DFT results

NiPtCoFe (Pmmm, no. 47) (+2% biaxial strain parallel to (001)) was studied in EAM (force field), where its cell volume per atom equals 11.8 Å³ per atom.
TiNb3Ru4 (Cmmm) (-2% uniaxial strain along [100]) was studied in DFT-PBE, where its D(E) averaged from about 0.2 eV below to about 0.2 eV above E_F equals 1.045 states/eV per atom, its ΔE vs. the undeformed cell equals 3.402 meV/atom and its tension-positive uniaxial stress equals -3.119 GPa.
Within optB88-vdW, RuSi2 (Fm-3m, no. 225) is found to have a cell volume per atom of 15.5 Å³ per atom.
Cd4Mg3SeTe6 (Cm, no. 8) was studied in DFT-PBEsol, where its cell volume per atom equals 32.9 Å³ per atom.
In2NAs (P-4m2, no. 115) was studied in PBE+D3(BJ), where its D(E) averaged from about 0.2 eV below to about 0.2 eV above E_F equals 0.141 states/eV per atom.
Within DFT-r2SCAN, MoTiC2 (R-3m, no. 166) (+2.4% [0001] uniaxial strain) is found to have a D(E) averaged from about 0.2 eV below to about 0.2 eV above E_F of 0.314 states/eV per atom, a ⟨v_F⟩ of 5.300 10⁵ m/s, a ΔE vs. the undeformed cell of 8.793 meV/atom and a tension-positive uniaxial stress of 11.67 GPa.
TaMoSe2Te2 (P-6m2) (+2.4% uniaxial strain along [1-100]) was studied in DFT-r2SCAN, where its D(E) averaged from about 0.2 eV below to about 0.2 eV above E_F equals 0.545 states/eV per atom.
W3MoGe2Si6 (C2/m) (-1% biaxial strain in the (100) plane) was studied in SCAN, where its D(E) averaged from about 0.4 eV below to about 0.4 eV above E_F equals 0.118 states/eV per atom.
BeSeO4 (I-4, no. 82) (constrained to the BeSO4 lattice) was studied in MACE-MPA-0 (machine-learned potential), where its VRH shear modulus G equals 33.51 GPa, its Hill-averaged Young's modulus equals 83.28 GPa, its elastic stiffness coefficient c11 equals 97.23 GPa, its elastic stiffness coefficient c12 equals 6.17 GPa, its elastic stiffness coefficient c13 equals 49.69 GPa and its elastic stiffness coefficient c33 equals 101.2 GPa.
YbNaS2 (R-3m, no. 166) was studied in DFT-PBE (remark: 4f levels left out), where its calculated min. direct gap equals 3.270 eV.
Within PET-OMat-S (machine-learned potential), TiNbS4 (R-3m) is found to have a formation energy of -0.75 eV atom⁻¹.
Within SevenNet-0 (machine-learned potential), Sc2Y3BN6 (Cm, no. 8) is found to have a formation energy of -1.40 eV atom⁻¹.
Within r2SCAN+D3(BJ), ordered InTe0.5Se0.5 (R3m, no. 160) (under 2 GPa) is found to have a calculated E_g of 0.55 eV.
Within DFT-PBE, VTi3O8 (P-4m2, no. 115) (under 7.5 GPa) is found to have a magnetic moment of 0.08 μB/atom.
Ga2ZnSe4 (Fmm2, no. 42) was studied in PET-OMat-S (machine-learned potential), where its ΔE vs. I-4 order equals 6.414 meV/atom.
LiNaSe (F-43m, no. 216) (-0.75% biaxial strain parallel to (001)) was studied in DFT-PBE (remark: without LO-TO splitting), where its maximum zone-center phonon frequency (no LO-TO splitting) equals 242 1/cm.
Within PW91, a sheet of HfTiS2Se2 (+1.5% uniaxial strain along a shortest lattice vector, other dimensions held) is found to have an ionization energy of 5.69 eV.
In4Te2SeS (P3m1, no. 156) (P3m1 ordering, 12% unlike pairs) was studied in PBE+D3(BJ), where its formation energy equals -0.38 eV atom⁻¹.
In3GaZn2O8 (Cm, no. 8) was studied in DFT (LDA), where its effective mass of electrons equals 0.16 mₑ.
TiSiC2 (Cm) (-1.2% biaxial strain in the (001) plane) was studied in DFT-PBE, where its longest C bond length in the first coordination shell equals 2.063 angstrom and its out-of-plane strain normal to (001) equals 0.925 %.
HfTa2TiO8 (Pm) (at 8 GPa) was studied in DFT-HSE06, where its magnetic moment equals 0.17 μB/atom.
Within MACE-MPA-0+D3(BJ) (machine-learned potential), ordered Mg0.5Zn0.5O (P3m1, no. 156) is found to have a formation energy of -2.21 eV atom⁻¹.
A sheet of Ge2SbScSe5 (-2% biaxial strain in its plane) was studied in DFT-r2SCAN (remark: doubtful), where its EA equals 3.81 eV.
Within DFT-PBE, a two-dimensional crystal of Ga2In2SSe3 (both in-plane lattice constants changed by +1.2%) (remark: doubtful) is found to have an ionization energy of 6.05 eV.